{"compound": "Pt/Re/Ru(0001) at 0 °C", "method": "RPBE energies in a Boltzmann average over cells with 0 to 3 CO", "CO coverage θ [ML]": 0.25}
{"compound": "AcAsO3", "space_group": "No. 11", "method": "r2SCAN meta-GGA", "net magnetization [μ_B/atom]": 0.00}